DFT results

Hf4RhIn intermetallic (space group P4/mmm, tetragonal) by PET-MAD-S 1.6 (machine-learned potential) → bulk modulus B 104 GPa
YNi2Cu4 intermetallic (space group I4/mmm, tetragonal) by GGA-PBEsol → bulk modulus B 147 GPa
NaClF6 (space group R-3) by PBEsol+D3(BJ) → bulk modulus B 22 GPa
Ba2CuAgO3 (space group Cm) by GGA-PBEsol → bulk modulus B 49 GPa
LaIrAl3 intermetallic (space group I4mm, tetragonal) by SevenNet-0 (machine-learned potential) (remark: doubtful: it relaxed to a cell whose proportions differ from the given one's by over 8%) → bulk modulus B 105 GPa
MgGeO3 (space group C2/m) by rigid-ion Morse (force field) → bulk modulus B 124 GPa [experiment: MgGeO3 (ilmenite, R-3): bulk modulus = 195 GPa (diamond-anvil powder XRD)]
scandium tantalum phosphide (ScTaP2) (space group P4/mmm, tetragonal) by HSE → bulk modulus B 152 GPa
YGa (space group Cmcm) by GGA-PBEsol → bulk modulus B 73 GPa
Sr2Ag3AuAl6 intermetallic (space group P-6m2, hexagonal) by PET-OMAD-S (machine-learned potential) → bulk modulus B 75 GPa
lanthanum copper germanide (La2CuGe) (space group Fm-3m, cubic) by GGA-PBEsol → bulk modulus B 64 GPa
ordered In0.2Ga0.2Al0.6P (space group Imm2, orthorhombic) by GGA-PBEsol → bulk modulus B 82 GPa
ordered Hf0.5Zr0.5Pb2 (space group P-1, triclinic) by r²SCAN → bulk modulus B 79 GPa